Computed values

With transition-state theory on optB88-vdW//r²SCAN+rVV10, we obtain for the reaction Hf(NMe2)4 → Hf(NMe2)3* + NMe2* (Hf(NMe2)4 = tetrakis(dimethylamido)hafnium) at a full inhibitor layer of bis(dimethylamino)dimethylsilane (bound by SiMe2(NMe2)2 → SiC4H12N* + C2H6N*; 1.3 per nm²) on clean W(110) (A = 1.48 nm², P = 10 Pa) (remark: not checked against measurements; an unconfirmed saddle; the inhibitors move aside, over an unknown barrier; the product can fall back, so it assumes a further step that takes 1 s; with estimated vibrations) a lg(r_net / s⁻¹) per site, competing pathways excluded, T = 150 °C of -29.6, a lg(r_net / s⁻¹) per site, competing pathways excluded, T = 250 °C of -27.7 and a lg(r_net / s⁻¹) per site, competing pathways excluded, T = 350 °C of -26.4. Calculations on the reaction O-H* + Ru(EtCp)2 → O-Ru(EtCp)* + EtCpH (Ru(EtCp)2 = bis(ethylcyclopentadienyl)ruthenium) at a full inhibitor layer of butylphosphonic acid (bound by BuPO3H2 + OH* → PC4H10O3* + H2O; 5.4 per nm²), less one molecule per cell, on OH-terminated amorphous Al2O3 (7.2 OH nm⁻²) (A = 1.11 nm², P = 10 Pa) with transition-state theory on ωB97M-V//r²SCAN+rVV10 (remark: not checked against measurements; a structure isn't fully relaxed; from a constrained structure, not a true saddle; one patch of a glass that a learned potential made; the final products' energy is unknown; the reference layer relaxed to a lower form; the slab has a lower form; with estimated vibrations) yield a lg(r_net / s⁻¹) per site, competing pathways excluded, T = 150 °C of -62.5, a lg(r_net / s⁻¹) per site, competing pathways excluded, T = 250 °C of -51.0 and a lg(r_net / s⁻¹) per site, competing pathways excluded, T = 350 °C of -43.2.